Calculations on an orthorhombic La2OSe2(110) slab [No. 36] (8.0 Å film) with HSE06 hybrid DFT yield an electron affinity of 2.62 eV.

Calculations on an orthorhombic KNa2P(100) slab [No. 59] (14.7 Å film) with HSE06 hybrid DFT yield an electron affinity of 2.77 eV.

With HSE06 hybrid DFT, we obtain for the (100) face of orthorhombic Gd2Te3 (gadolinium(III) telluride) [No. 62] (11.9 Å film) an electron affinity of 5.24 eV.

With HSE06 hybrid DFT, we obtain for a (11-20) slab of Rb3HCl2 (about 9 Å thick ({110} on the underlying cubic axes), with Tl for the outermost Rb) an electron affinity of 0.97 eV.

Calculations on a 2D slab of monoclinic ordered WSe0.5Te1.5 [No. 10] (2 layers) with TASK yield an electron affinity of 3.15 eV.

Calculations on the (11-20) surface of BaIrPtO6 [P312] (7.9 Å film) with HSE06 hybrid DFT yield an electron affinity of 5.07 eV.

Calculations on a monoclinic Ga4NP2As(010) slab [No. 8] (3.7 Å film) with r2SCAN+D4 yield an electron affinity of 3.33 eV.

With MS0, we obtain for a tetragonal ScIn2AlN4(100) slab [No. 82] (12.0 Å film) an electron affinity of 4.94 eV.

With HSE06 hybrid DFT, we obtain for the (101) surface of scheelite-type LuVO4 [I41/a] (4.5 Å film) an electron affinity of 2.88 eV.

With r2SCAN meta-GGA, we obtain for the (100) surface of SrTcO3 [C2/m] (18.2 Å film) an electron affinity of 3.08 eV.

Calculations on the (110) face of orthorhombic LaNbO4 (lanthanum niobate) [No. 36] (7.6 Å film) with DFT (PBEsol) yield an electron affinity of 2.24 eV.

Calculations on an orthorhombic FrAuSe(100) slab [No. 63] (3.6 Å film) with r2SCAN+D4 yield an electron affinity of 1.99 eV.

With N12, we obtain for an orthorhombic Mg2CdZn2Se5(100) slab [No. 44] (4.1 Å film) an electron affinity of 3.13 eV.

With r2SCAN meta-GGA, we obtain for the (110) surface of Fr2TlAlF6 [Fm-3m] (6.4 Å film) an electron affinity of 1.44 eV.

Calculations on a rhombohedral InSbO3(11-20) slab [No. 160] (8.9 Å film) with r2SCAN meta-GGA yield an electron affinity of 3.98 eV.

With r2SCAN meta-GGA, we obtain for a tetragonal Tl2HgSnTe4(100) slab [No. 121] (16.8 Å film) an electron affinity of 4.60 eV.